Computed values

Compound	Symmetry	Theory	Maximum polar-mode LO frequency ωLO [cm⁻¹]
α-bismuth octaborate	-	r2SCAN	1558
monoclinic In(TeO3)Cl	No. 14	r2SCAN and r2SCAN+rVV10	803
cubic sodium chlorate	-	r2SCAN	1036
orthorhombic cobalt metasilicate (CoSiO3)	No. 61	r2SCAN+U and HSE06	1113
tetragonal ZnBeSi2N4	No. 82	r2SCAN	1045
monoclinic Cs2SiS3	No. 12	r2SCAN and r2SCAN+rVV10	618
tetragonal europium iridium indium germanide (EuIr4In2Ge4)	No. 121	PBEsol+U	324
monoclinic Sr2ZnTeO6	No. 12	r2SCAN	738